| Compound | Symmetry | Case | Theory | Result |
|---|---|---|---|---|
| Cl4Cs2Mn | C2/m | Cu substitutional on Mn (CuMn), 1 in 4 | PBEsol | a-axis length 7.167 Å; lattice parameter b 7.163 Å; lattice parameter c 8.976 Å; average nearest-neighbor distance at the 6-coordinate dopant site 2.531 Å; lattice volume change on a per-atom basis -0.457 % |
| Al4Au3Ca2Mg | C222 | In substitutional on Al (InAl) (site 1 of 3), 1 in 12 | r2SCAN | a-axis length 6.104 Å; lattice parameter b 6.098 Å; lattice parameter c 11.20 Å; average nearest-neighbor distance at the 4-coordinate dopant site 2.732 Å; lattice volume change on a per-atom basis 1.483 % |
| Br3CaTl | - | Na substitutional on Ca (NaCa) in a sheet, 1 in 6 | HSE06 | a-axis length 4.311 Å; lattice parameter b 11.94 Å; vertical distance between the top and bottom atoms 4.446 Å; average nearest-neighbor distance at the 6-coordinate dopant site 3.006 Å; per-atom area change ΔA/A_0 -1.142 % |
| RaAl₂Te₄ | I422 | Y replacing Ra, sublattice concentration 1/4 | r2SCAN | a-axis length 8.587 Å; lattice parameter c 6.741 Å; average nearest-neighbor distance at the 8-coordinate dopant site 3.414 Å; lattice volume change on a per-atom basis -5.685 % |
| Ga5Al3N4P4 | R3m | As substituting for N (site 2 of 4), 1 in 12 | r2SCAN | a-axis length 3.549 Å; lattice parameter c 69.90 Å; average nearest-neighbor distance at the 4-coordinate dopant site 2.433 Å; lattice volume change on a per-atom basis 2.871 % |
| Ti6NO | P-31c | - | r2SCAN | a-axis length 5.152 Å; lattice parameter c 9.465 Å |
| GeRh5Sc6 | Immm | - | r2SCAN | a-axis length 4.561 Å; lattice parameter b 6.470 Å; lattice parameter c 13.78 Å |
| InAlBi2 | I-42d | Ge substituting for In, 1 in 8 | r2SCAN | a-axis length 6.568 Å; lattice parameter c 13.01 Å; average nearest-neighbor distance at the 4-coordinate dopant site 2.843 Å; lattice volume change on a per-atom basis -0.407 % |